Simulation summary

DFT (r2SCAN) run on magnesium gallium oxide (MgGa₄O₇) (C2/c), at p = 3 GPa finished: unit-cell parameter a = 12.45 Å, b lattice parameter = 8.798 Å, c-axis lattice parameter = 5.438 Å, density = 4.792 g/cm^3, avg. NN distance r_NN = 1.834 Å, shortest bond length from Ga to its first coordination sphere = 1.796 Å
hybrid DFT (HSE06) run on BaTiN2 (P4/nmm) (remark: doubtful) finished: directionally averaged hole effective mass (harmonic mean) = 0.796 mₑ
DFT (r2SCAN) run on rutile-type ZrO2 (P42/mnm), at 6 GPa finished: ΔV/V_0 = -2.663 %
DFT (r2SCAN) run on scandium indium nitride (Sc₂InN₃) (I4/mmm), under biaxial strain of +1.5% in the (001) plane finished: strain along the (001) plane normal = -1.082 %
DFT-PBEsol run on A15 IrTi₃, under biaxial strain of +1.2% in the (001) plane finished: lowest optical phonon frequency at Γ (imaginary shown as negative) = 104.4 cm-1
DFT (LDA) run on YKSeS (C2/m) finished: directionally averaged hole effective mass (harmonic mean) = 0.445 mₑ, KYS₂–KYSe₂ mixing energy (P-3m1 endmembers as reference) = 5.950 meV/atom
optB88-vdW run on PtSn₂S₅Se (P3m1) finished: average volume per atom = 22.3 Å³ per atom
r2SCAN+rVV10 run on yttrium aluminum nitride (YAl₃N₄) (I-42m) finished: ΔE_f = -1.53 eV per atom
DFT-PBEsol run on barium cadmium fluoride (BaCdF₄) (Cmcm) finished: average volume per atom = 18.0 Å³ per atom
EAM (force field) run on Mg-Ag-Al compound MgAg₂Al₂ (C2/m), under biaxial strain of +3.6% in the (001) plane (remark: doubtful: it relaxed to a cell whose proportions differ from the given one's by over 8%) finished: E_strain = 15.87 meV/atom, average in-plane stress (σ_xx + σ_yy)/2 (tensile > 0) = 3.748 GPa
GAM run on cesium potassium sulfide (CsKS) (P4₂/mmc) finished: CBM effective mass = 0.36 mₑ
WC run on W-Ni-Al compound W₂NiAl₃ (R-3m) finished: density of states within about 0.4 eV of the Fermi energy = 0.372 states/eV per atom